## triclinic In₂F₃ in P1̄, oxygen atom occupying a fluorine lattice site (site 3 of 3), 1 out of 18
GGA-PBEsol results
calculated energy gap between occupied and unoccupied states: 0.000 eV

## trigonal In₆N₅As in P3m1, neutral vacancy on the indium sublattice (site 2 of 6), 36 atoms/cell
MS0 results
calculated energy gap between occupied and unoccupied states: 0.000 eV

## In5Ga2Sb7 in I-4m2, Bi substituting for Sb (site 3 of 4), 1 in 14
r²SCAN results
calculated energy gap between occupied and unoccupied states: 0.000 eV

## rhombohedral MoSc₂MgO₆ in R3, neutral scandium self-interstitial, 40 atoms/cell
DFT-LDA results
calculated energy gap between occupied and unoccupied states: 0.000 eV

## monoclinic WCuO₃F₂ in P2₁/m, silver atom occupying a copper lattice site, 1 out of 4
DSH results
calculated energy gap between occupied and unoccupied states: 4.128 eV
total spin moment per cell: 4 μB
maximum local spin moment: 0.906 μB

## tetragonal CuAg₂AsS₄ in I4̄, gold atom occupying a silver lattice site (site 1 of 2), 1 out of 8
sX-LDA results
calculated energy gap between occupied and unoccupied states: 1.221 eV

## cubic Ga₄W in Im3̄m, manganese atom occupying a tungsten lattice site, 1 out of 5
HSE results
calculated energy gap between occupied and unoccupied states: 0.000 eV

## trigonal GeSb₄Se₄ in P3̄m1, lead atom occupying a germanium lattice site, 1 out of 4
DFT-LDA results
calculated energy gap between occupied and unoccupied states: 0.000 eV

## In8Te4Se3S in P3m1, Sb substituting for Te (site 1 of 4), 1 in 12
DFT-LDA results
calculated energy gap between occupied and unoccupied states: 0.000 eV

## tiemannite (HgSe)
vdW-DF3-opt1 results
calculated energy gap between occupied and unoccupied states: 0.000 eV

## orthorhombic MgB₄ in Pnma, bismuth atom occupying a magnesium lattice site, 1 out of 8
HSE results
calculated energy gap between occupied and unoccupied states: 0.000 eV

## Al7As5Sb2 in R3m, Sn substituting for Al (site 7 of 7), 1 in 21
HSE results
calculated energy gap between occupied and unoccupied states: 0.000 eV

## monoclinic Sn₂Si₅ in C2/m, boron atom occupying a silicon lattice site (site 2 of 5), 1 out of 30
DFT-LDA results
calculated energy gap between occupied and unoccupied states: 0.000 eV

## tetragonal TlAuS₂ in P4/mbm, nickel atom occupying a gold lattice site, 1 out of 8
GGA-PBEsol results
calculated energy gap between occupied and unoccupied states: 0.000 eV

## monoclinic AlIn₂AsSb₂ in Pm, neutral vacancy on the indium sublattice (site 1 of 4), 24 atoms/cell
BEEF-vdW results
calculated energy gap between occupied and unoccupied states: 0.000 eV

## trigonal ordered Rb₀.₅K₀.₅CdAs in P3̄m1
r²SCAN results
calculated energy gap between occupied and unoccupied states: 0.183 eV

## tetragonal ordered HgS₀.₅Se₀.₂₅Te₀.₂₅ in I4̄2m, bismuth atom occupying a tellurium lattice site, 1 out of 4
HSE results
remark: doubtful: the moment doesn't fit the electron count, so bands are partly filled on this k-mesh
calculated energy gap between occupied and unoccupied states: 0.000 eV
total spin moment per cell: 0.750 μB
maximum local spin moment: 0.226 μB

## trigonal Zn₂Cd₄S₃Te₃ in P3m1, indium atom occupying a cadmium lattice site (site 2 of 4), 1 out of 12
MS0 results
remark: doubtful: the moment doesn't fit the electron count, so bands are partly filled on this k-mesh
calculated energy gap between occupied and unoccupied states: 0.000 eV

## rhombohedral GeAs₂Te₄ in R3̄m, iron atom occupying a germanium lattice site, with 25% iron
DFT-LDA results
calculated energy gap between occupied and unoccupied states: 0.000 eV

## monoclinic HfSc₆MgN₈ in C2/m
GGA-PBEsol results
calculated energy gap between occupied and unoccupied states: 0.182 eV
calculated max. energy gap near EF: 0.257 eV

## rhombohedral AlSc₆N₇ in R3̄, carbon atom occupying a nitrogen lattice site (next to 6 Sc), 1 out of 14
WC results
calculated energy gap between occupied and unoccupied states: 0.000 eV

## monoclinic ordered Ga₀.₅Al₂.₅N₂P in Cm, silicon atom occupying a phosphorus lattice site (site 2 of 2), 1 out of 8
r2SCAN+rVV10 results
calculated energy gap between occupied and unoccupied states: 0.000 eV

## trigonal ZnCd₅S₅Te in P3m1, thallium atom occupying a cadmium lattice site (site 3 of 5), 1 out of 20
HSE results
calculated energy gap between occupied and unoccupied states: 0.000 eV

## MgVO3 in Cmcm, Zn substituting for V, 25% Zn
DD-r2SCANH results
calculated energy gap between occupied and unoccupied states: 4.076 eV
total spin moment per cell: 1 μB
maximum local spin moment: 0.799 μB

## rhombohedral Ga₂In₂Sc₃N₇ in R3m, silicon atom occupying a nitrogen lattice site (site 3 of 7), with 14.3% silicon
HSE results
calculated energy gap between occupied and unoccupied states: 0.000 eV

## rocksalt GaN in Fm3̄m, vanadium atom occupying a gallium lattice site, 1 out of 16
r2SCAN+D3(BJ)-ATM results
remark: doubtful: the run may have ended in a false, metastable or unconverged electronic or spin state
calculated energy gap between occupied and unoccupied states: 0.000 eV

## CaB2H8 in P42/m, neutral H vacancy (site 3 of 3), 44-atom cell
DD-RSH-CAM results
calculated energy gap between occupied and unoccupied states: 3.915 eV
total spin moment per cell: 1 μB
maximum local spin moment: 0.331 μB

## α-As₂Te₃, scandium atom occupying a tellurium lattice site (site 1 of 3), 1 out of 18
HSE results
calculated energy gap between occupied and unoccupied states: 0.000 eV

## chalcopyrite AlAgSe₂ in I4̄2d, sodium atom occupying an aluminum lattice site, with 25% sodium
GGA-PBEsol results
calculated energy gap between occupied and unoccupied states: 0.000 eV

## O1-NiO₂ in P3̄m1, chromium atom occupying a nickel lattice site, 1 out of 9
rVV10 results
calculated energy gap between occupied and unoccupied states: 0.000 eV

## orthorhombic ordered Si₀.₅Sn₀.₅ in Pmm2, carbon atom occupying a tin lattice site (site 4 of 6), with 16.7% carbon
DFT-LDA results
calculated energy gap between occupied and unoccupied states: 0.000 eV

## monoclinic Ge₇S₂SeTe₄ in Cm, neutral vacancy on the sulfur sublattice (site 1 of 2), 42 atoms/cell
HSE results
calculated energy gap between occupied and unoccupied states: 0.074 eV